Crystal; Space group; System; Theory; Remark; Result; observed
tetragonal EuTiO3; -; +2.4% biaxial strain in the (001) plane; DFT-LDA; doubtful; "density of states within about 0.2 eV of the Fermi level 0.796 states/eV per atom; spin polarisation near the Fermi level 71.75 %"; -
NaGaSeTe; P4mm, no. 99; -; SCAN; -; "density of states within about 0.2 eV of the Fermi level 0.321 states/eV per atom; mean Fermi velocity 8.042 10⁵ m/s"; -
Cu; Fm-3m, no. 225; -; GGA-PBEsol; -; "density of states within about 0.2 eV of the Fermi level 0.296 states/eV per atom; mean Fermi velocity 10.98 10⁵ m/s; shear modulus (Hill average) 58.61 GPa; Young's modulus (Hill average) 157.3 GPa; elastic constant C11 205.3 GPa; elastic constant C12 145.6 GPa"; shear modulus 48 GPa (fcc), Young's modulus 117 GPa (bulk material), C11 170 GPa (fcc, single crystal, listed beside 0 K calculations), C12 122.1 GPa (fcc)
PbHgTe2; R-3m; -; WC; -; "density of states within about 0.2 eV of the Fermi level 0.355 states/eV per atom; mean Fermi velocity 6.444 10⁵ m/s"; -